Computed values

transition-state theory on rev-vdW-DF2//r2SCAN+rVV10 (no better than guessing on published processes) gives the initial uptake of BCl3 with no inhibitor on bare Si(100), with buckled dimers (p(2×2)) versus amorphous Si3N4 with 4.3 NH2 and 4.3 NH per nm² (precursor pressure of 10 Pa) (remark: this method missed its lab check on sticking probabilities; first steps on ideal surfaces, not a film's selectivity; one patch of a glass that a learned potential made; the limits are for a further step that takes 1 s or no time; the slab has a lower form; this approach missed its lab check on selectivity; uptake on bare Si may be too high) a lower limit on log10 of the uptake rate on the bare Si surface normalized to that on Si$_3$N$_4$ at 500 °C of -2.7, a lower limit on log10 of the uptake rate on the bare Si surface normalized to that on Si$_3$N$_4$ at 600 °C of -4.2, an upper bound of log₁₀ of the uptake rate on bare silicon relative to Si$_3$N$_4$ at 500 °C of 0.0 and an upper bound of log₁₀ of the uptake rate on bare silicon relative to Si$_3$N$_4$ at 600 °C of 0.0.